Simulation summary

| Formula | Symmetry | Case | Functional | Remark | Result |
|---|---|---|---|---|---|
| orthorhombic Pb3 Se1 Te3 Zn1 | Amm2, #38 | - | DFT-HSE06 | - | density 7.219 g/cm^3; mean distance to the closest neighbouring atom 2.810 Å; a-axis lattice constant 4.462 Å; lattice parameter b 12.07 Å; c 9.808 Å; ⟨d⟩ from the Zn site to its 4 NNs 2.733 Å |
| Ta2CoRu5 | I4/mmm | - | SevenNet-0 (machine-learned potential) | - | bulk modulus 266 GPa |
| Mg2HgZnSe4 | R3m | - | DFT-PBEsol | doubtful: two programs disagree under PBEsol | c-axis lattice thermal conductivity at 300 K 0.835 W/(m·K) |
| monoclinic Ag2 Cl4 Pb1 | C2/m, #12 | - | GFN1-xTB (tight binding) | - | effective mass of electrons 2.07 m_e |
| NaCaSb | F-43m | - | DFT-PBEsol | - | frequency of the lowest Γ-point optical mode (negative values denote imaginary frequencies) 154.4 cm⁻¹; directionally averaged lattice thermal conductivity κL at 300 K 4.955 W/(m·K); lattice thermal conductivity (κxx + κyy + κzz)/3 at 300 K with one isotope per element 4.989 W/(m·K) |
| tetragonal Au5 Cr1 | P4/mmm, #123 | - | AM05 | not the ground state | total magnetic moment per atom 0.62 Bohr magnetons per atom |
| Ti2Co2Ag | Immm | - | r2SCAN+rVV10 | - | computed bandgap 0.00 eV |
| InGa5BAs7 | R3m | +3% uniaxial strain along [0001], other dimensions held | DFT-r2SCAN | - | computed bandgap 0.00 eV |
| monoclinic Au1 Cl1 Cs4 I2 | P2/m, #10 | - | DD-r2SCANH | - | computed bandgap 5.33 eV |
| cubic Cu2 Ru1 Ti1 | F4̄3m, #216 | - | DFT-r2SCAN | - | average DOS within approximately ±0.2 eV of the Fermi level 0.296 states/eV per atom; average vF 3.841 10⁵ m/s |
| orthorhombic N2 O1 Ta1 Y1 | Pmc2₁, #26 | - | DFT-r2SCAN | - | a-axis lattice constant 3.959 Å; lattice parameter b 5.566 Å; c 5.720 Å; density 8.270 g/cm^3; mean distance to the closest neighbouring atom 2.029 Å |
| Nb5VC6 | P-3m1 | - | DFT-PBEsol | - | frequency of the lowest Γ-point optical mode (negative values denote imaginary frequencies) 106.2 cm⁻¹ |
| Cd2YBiO6 | R3 | - | QSGW | - | computed bandgap 3.47 eV |
| tetragonal Cd1 Mo1 O6 Sr2 | I4/m, #87 | - | DFT-PBEsol | - | computed bandgap 2.30 eV |
| trigonal Se1 Sn1 Te1 | P3̄m1, #164 | +1.5% biaxial strain parallel to (0001) | rVV10 | - | volume per atom 29.5 Å^3/atom |
| T′-La₂PdO₄ | - | with the lattice vectors of La₂CuO₄ | PBEsol+DMFT | - | computed bandgap 0.00 eV |